Simulation summary

At the r2SCAN+rVV10 level, a free-standing Hf0.5Zr0.5O2 slab (parent phase: antipolar orthorhombic Pbca, orientation: (100), cation layers: 6) (-1.5% equibiaxial strain, adsorbate-free, plane-by-plane Hf/Zr alternation, hkl relative to a 10.0 × 5.2 × 5.1 Å cell) (remark: not checked against measurements; the k-mesh can miss a band edge) shows a bulk-referenced EA on the higher-vacuum-level side of the slab of 3.51 eV and a χ (bulk CBM, lower-E_vac side) of 3.19 eV.

According to DFT (r2SCAN), wurtzite GaN with Sc on 41.7% of the cation sites ((0001) film at +3% biaxial strain, one quasi-random Ga28Sc20N48 cell) (remark: the same calculation in r2SCAN+rVV10 missed its lab check) has an ordinary component of the high-frequency dielectric tensor, E ⊥ c of 5.98 and an extraordinary component of the high-frequency dielectric tensor, E ∥ c of 6.17.

According to r2SCAN+rVV10, the reaction P-O + NH3 → P-NH2 + H-O of one molecule with one P-O bond in phosphosilicate glass with one P to eight Si (modelled as Si32P4O74) (at one 1.59 Å bond picked for a low transition state, with the attacked P bonded to 4 O, and the leaving O to 2 P at an angle of 132° to the bond, with the molecule beside it, before it reacts) (remark: the glass is a bond-switching model) has a Bader charge on the attacked P atom of 3.76 e, a Bader charge on the leaving O atom of -1.55 e, a Bader effective charge of the N atom originating from the molecule of -1.23 e and a QTAIM charge of the transferred H atom of 0.44 e.

At the transition-state theory on optB88-vdW//r2SCAN+rVV10 level, the reaction MoOF5* + H2 → MoHF5(OH)* on amorphous TiO2 with 4.1 OH per nm², carrying the product of O-H* + MoF6 → O-MoF5* + HF (with that O pulled off the surface in the product's settled form) (A = 1.46 nm², P = 10 Pa) (remark: not checked against measurements; one patch of a glass that a learned potential made; the precursor's own reaction is doubtful; the product can fall back, so it assumes a further step that takes 1 s; the reference surface relaxed to a lower form; with estimated vibrations) shows a base-10 logarithm of the per-site net rate in s⁻¹ at 150 °C, assuming no competing reactions of -24.4, a base-10 logarithm of the per-site net rate in s⁻¹ at 250 °C, assuming no competing reactions of -21.8, a base-10 logarithm of the per-site net rate in s⁻¹ at 350 °C, assuming no competing reactions of -20.1 and a base-10 logarithm of the per-site net rate in s⁻¹ at 450 °C, assuming no competing reactions of -18.9.